crystal  case  theory  remark  result
polar o-HfO2 co-doped on the cation sublattice with In (3.12%) and Nb (3.12%)  cell relaxed to zero stress, single Hf30InNbO64 SQS, all units switched together through Pbcm, oxygen penetrating the cation planes  r2SCAN+rVV10  -  mean anion displacement relative to the cations 0.691 angstrom; effective charge of an anion over its travel -2.04 e
gaseous CoBr3  name: cobalt tribromide  B2GP-PLYP-D3(BJ)//ωB97X-D3(BJ)  not checked against measurements  vertical IP 10.04 eV; adiabatic ionisation potential (AIP) for forming the rearranged cation 9.81 eV; EA (adiabatic) 4.43 eV
OH/H-terminated Ge(100)-(2×1) (one of each per dimer, all OH on the same side of the dimer row)  band of the O-H stretch of OH bonded to Ge (the lower in wavenumber of 2 such; one mode per cell) at the reacting site after the step O-H* + HfCl4 → O-HfCl3* + HCl, cell area 1.3 nm²  r2SCAN+rVV10  not checked against measurements; this method's intensities are noisy on Si and Ge, and weak ones by twofold or more; the product may have lower forms  I_IR per cell (E ⊥ surface) 7.9 km/mol
bare amorphous InGaZnO4  O atom (in C5HF6O2; bonded to C, and to In of the surface) of reacted hexafluoroacetylacetone (enol) (split into C5HF6O2 (on In and Zn) and H (on O)), coverage 0.86 per nm²  r2SCAN on r2SCAN+rVV10 geometries  one small patch, and a learned potential made the glass; other products may be lower  Bader effective charge of oxygen in the ground state -1.21 e; q_Bader(O) with the core hole (hole charge included) -0.73 e; gain in QTAIM electron population of the adsorbate due to the core hole (exaggerates the charge transfer) 0.21
gaseous AsO2  name: arsenic dioxide  PBE0-D3(BJ)//ωB97X-D3(BJ)  not checked against measurements  vertical IP 11.34 eV; first adiabatic ionization energy 10.71 eV; E(neutral) − E(anion) with both at the neutral equilibrium geometry 3.16 eV; EA (adiabatic) 3.38 eV; negative-ion vertical detachment energy 3.51 eV
dimerized (100) face of Si0.5Ge0.5 (2×1 reconstruction, every dimer atom singly H-terminated)  reaction BuSH → SBu* + H* (by S-H scission, opening one of the surface's Si-Ge bonds; BuSH = butanethiol), 1.22 nm² supercell  ωB97M-V//r2SCAN+rVV10  r2SCAN+rVV10 missed its lab check on barriers; a higher saddle may lie on the way; one random arrangement of the alloy; the saddle covers only part of the step  ΔE‡ (from the adsorbed state) 1.28 eV; apparent activation energy relative to the separated reactants 0.80 eV
rutile SnO2  Zn_Sn-N_O pair, in the q = +3 charge state  DFT-r2SCAN  such values missed their lab check  initial-state ΔE_B(O 1s), defective minus perfect crystal, for a single atom 3.4 Å from the defect centre (lower signed value of 2 site types there) 1.17 eV; initial-state O 1s core-level shift (CLS, binding-energy scale) from pristine bulk for one atom in the shell 3.4 Å from the defect center, higher in value of the shell's 2 site classes 1.25 eV; initial-state O 1s BE shift vs. pristine bulk (one atom, 3.5 Å from defect center) 1.00 eV; initial-state O 1s BE shift vs. pristine bulk (one atom, 3.7 Å from defect center) 1.26 eV; O 1s binding-energy shift from the defect-free crystal in the initial-state approximation (average of 2 atoms 4.3 Å from the defect center) 1.13 eV; initial-state O 1s BE shift vs. pristine bulk (one atom, 4.6 Å from defect center) 1.27 eV
adatom of H on free-standing monolayer MoS2 (2H) under 4% biaxial tension  -  rev-vdW-DF2  a shallow level, mostly set by the cell's size; depends on the cell's size; such values missed their lab check  (0/+) thermodynamic transition level above the valence band edge 0.51 eV; (0/+) thermodynamic transition level below the conduction band edge 0.39 eV; (+1/0) charge transition level relative to the vacuum level -5.43 eV
hafnon (HfSiO4)  H_i-H_i pair, in the q = -2 charge state  DFT-r2SCAN  -  Bader charge on a single Si atom at 1.1 Å from the defect centre 3.12 e; O Bader charge averaged over 2 atoms located 1.9 Å from the center of the defect -1.40 e; O Bader charge averaged over 2 atoms located 2.5 Å from the center of the defect -1.46 e; O Bader charge averaged over 2 atoms located 2.6 Å from the center of the defect -1.42 e; Si Bader charge averaged over 2 atoms located 2.7 Å from the center of the defect 3.16 e; Bader charge on a single Hf atom at 2.9 Å from the defect centre 2.72 e
gaseous i-Si4H10  name: isotetrasilane  binary-encounter-Bethe (BEB) theory on Hartree-Fock orbitals with an ωB97M-V threshold  not checked against measurements  electron-impact total ionization cross section (TICS) at 10 eV 0.0644 Å²; electron-impact total ionization cross section (TICS) at 12 eV 0.906 Å²; electron-impact total ionization cross section (TICS) at 15 eV 3.27 Å²; electron-impact total ionization cross section (TICS) at 20 eV 7.74 Å²; electron-impact total ionization cross section (TICS) at 30 eV 13.6 Å²; electron-impact total ionization cross section (TICS) at 50 eV 17.0 Å²
CHCHCH on the N/Ti-terminated (100) surface of TiN  -  optB88-vdW//rev-vdW-DF2  the same calculation in rev-vdW-DF2 missed its lab check  E_f (vs. CH4(g), H2(g)) 4.49 eV
adsorbate-free MgO(100)  ligand transfer O* + SO2Cl2 → O-SO2Cl* + Cl*, which hands Cl to a top Mg atom (originally bonded to 5 O), 1.41 nm² surface cell  r2SCAN+rVV10  not checked against measurements; the ligand ends on another atom  E(product) − E(separated reactants) -1.72 eV
MoOCl4* + Al* → MoOCl3* + AlCl* on Mo(110)  -  r2SCAN+rVV10//rev-vdW-DF2  the same calculation in rev-vdW-DF2 missed its lab check; the barrier may be too low, as DFT didn't follow the whole path; no saddle was found on the path  barrier along the proposed path, relative to the separately adsorbed reactants 0.19 eV
aqueous conversion of [MoO2(C3H3O4)2(H2O)] (distorted octahedral, singlet, ligand bound by 3 carboxyl O, protonated at carboxyl O ×2) to [MoO2(C3H3O4)(C3H4O4)(OH)] (octahedral, singlet, ligand bound by 3 carboxyl O, protonated at carboxyl O ×3)  balanced by liquid water; ligand, in any protonation state: malonate  r2SCAN-D4/SMD//B3LYP-D4 with no outer waters  not checked against measurements  standard ΔG at 25 °C -4.5 kJ mol⁻¹
gas-phase ion-pair formation e⁻ + Ga(vinyl)2 → Ga(vinyl)⁺ + C2H3⁻ + e⁻  -  B2GP-PLYP-D3(BJ)//ωB97X-D3(BJ)  not checked against measurements  thermochemical onset at 0 K 9.05 eV
HCO adsorbed on Si/Ti-terminated C54-TiSi2(131) (axes a < b < c)  -  r2SCAN+rVV10//rev-vdW-DF2  the same calculation in rev-vdW-DF2 missed its lab check  formation energy E_f with respect to gaseous CH4, H2O and H2 0.55 eV